Calculations on the band of the scissor of SiH2 bonded to Cl and Ge (one mode per cell) at the reacting site before the step SiH2Cl* → SiH* + HCl(g) (at two bonded surface atoms (Ge-SiH2Cl and Ge-H)) on Si(110) slab with H atoms on the remaining surface sites (1.3 nm² surface cell) with GGA-PBEsol yield a harmonic vibrational wavenumber ν̃ of 865 cm⁻¹.

Calculations on N on O's site next to a vacancy of O in α-Al2O3 [R-3c] (charge -1, C1 symmetry, local vibrational mode: the only one) with r2SCAN meta-GGA (remark: its lab check passed, but had no case like this) yield an ω_harm of 933 cm⁻¹ and a ν̃_harm (¹⁴N → ¹⁵N at the defect's N) of 910 cm⁻¹.

With r²SCAN+rVV10, we obtain for the band of the rock of CH3 bonded to O (16 modes per cell) on α-cristobalite SiO2(101) with a surface OCH3 density of 4.9 nm⁻² (1.6 nm² surface cell) (remark: such values missed their lab check in r2SCAN+rVV10) an ω_harm (intensity-weighted mean) of 1214 cm⁻¹ and a harmonic wavenumber after deuteration (H → D) of 928 cm⁻¹.

With PBEsol at r²SCAN's lattice, we obtain for Hf on Si's site next to Si on N's site in β-Si3N4 [P63/m] (charge +4, Cs symmetry, local vibrational mode: the highest of 4 found about its light atoms, mainly a stretch of N-Si) (remark: further local modes may be missing; may lie within the host's longitudinal optical band) an ω_harm of 1134 cm⁻¹.

Calculations on B on Hf's site in monoclinic HfO2 [P21/c] (charge -1, C1 symmetry, local vibrational mode: the highest of 3) with PBEsol at r²SCAN's lattice (remark: its lab check passed, but had no case like this) yield an ω_harm of 1274 cm⁻¹.

Calculations on P_{Zn} in wurtzite zinc monoxide [P6_3mc] (charge +3, C3v symmetry, local vibrational mode: the highest of 3 found about its light atoms, 2-fold degenerate) with PBEsol at r²SCAN's lattice (remark: its lab check passed, but had no case like this; further local modes may be missing) yield an ω_harm of 910 cm⁻¹.